Simulation summary

## LiSnN (P63mc)
the RPA on parting layers (on PBEsol's orbitals, with r2SCAN+rVV10's spacing and relaxation) results
exfoliation energy by the RPA: 60.8 meV/Å²

## TiO(SO4) (Pnma)
DFT-HSE06 results
computed least direct gap: 3.72 eV